At the r²SCAN level, Ag2Tl2GeTe4 (Ibam) shows a theoretical density of 6.97 g cm⁻³, an E_hull (compound itself excluded from the hull) of 16 meV per atom and an atomization energy per atom of 2.74 eV atom⁻¹.
At the r²SCAN level, SnHf3 (I4/mmm) shows a theoretical density of 12.48 g cm⁻³, an E_hull (compound itself excluded from the hull) of 14 meV per atom, an atomization energy per atom of 5.86 eV atom⁻¹ and a Fermi-level density of states of 0.56 per eV per atom.
At the r²SCAN level, LuZr2N3 (Immm) shows a theoretical density of 8.95 g cm⁻³, an E_hull (compound itself excluded from the hull) of 9 meV per atom, an atomization energy per atom of 7.00 eV atom⁻¹ and a Fermi-level density of states of 0.25 per eV per atom.
At the r²SCAN level, ScMnPt2 (P4/mmm) shows a theoretical density of 12.76 g cm⁻³, an E_hull (compound itself excluded from the hull) of -8 meV per atom, an atomization energy per atom of 5.69 eV atom⁻¹ and a Fermi-level density of states of 0.30 per eV per atom.
According to r2SCAN+rVV10, CsCl-type ZnLa (Pm-3m) has a theoretical density of 6.53 g cm⁻³, an E_hull (compound itself excluded from the hull) of -5 meV per atom, an atomization energy per atom of 3.27 eV atom⁻¹ and a Fermi-level density of states of 0.96 per eV per atom.
At the r²SCAN level, Ce2W2Si2C (C2/m) shows a theoretical density of 9.09 g cm⁻³, an E_hull (compound itself excluded from the hull) of -28 meV per atom, an atomization energy per atom of 6.34 eV atom⁻¹ and a Fermi-level density of states of 0.65 per eV per atom.
According to r²SCAN, hexagonal MgRbF3 (P63/mmc) has a theoretical density of 3.98 g cm⁻³, an E_hull (compound itself excluded from the hull) of -12 meV per atom and an atomization energy per atom of 4.56 eV atom⁻¹.
According to r²SCAN, Ca3Cu4Sn4 (Immm) has a theoretical density of 5.99 g cm⁻³, an E_hull (compound itself excluded from the hull) of 39 meV per atom, an atomization energy per atom of 3.56 eV atom⁻¹ and a Fermi-level density of states of 0.46 per eV per atom.
At the r²SCAN level, Ag2HgGeSeS3 (Cm) shows a theoretical density of 5.77 g cm⁻³, an E_hull (compound itself excluded from the hull) of 14 meV per atom and an atomization energy per atom of 2.96 eV atom⁻¹.
At the r²SCAN level, TiFeGe2 (Pbam) shows a theoretical density of 7.18 g cm⁻³, an E_hull (compound itself excluded from the hull) of 31 meV per atom, an atomization energy per atom of 4.63 eV atom⁻¹ and a Fermi-level density of states of 0.50 per eV per atom.
At the r²SCAN level, AlFe2O4 spinel shows a theoretical density of 4.77 g cm⁻³, an E_hull (compound itself excluded from the hull) of 65 meV per atom, an atomization energy per atom of 5.61 eV atom⁻¹ and a Fermi-level density of states of 0.47 per eV per atom.
According to r²SCAN, RhSrO3 (I4/mcm) has a theoretical density of 6.54 g cm⁻³, an E_hull (compound itself excluded from the hull) of 34 meV per atom, an atomization energy per atom of 4.96 eV atom⁻¹ and a Fermi-level density of states of 0.33 per eV per atom.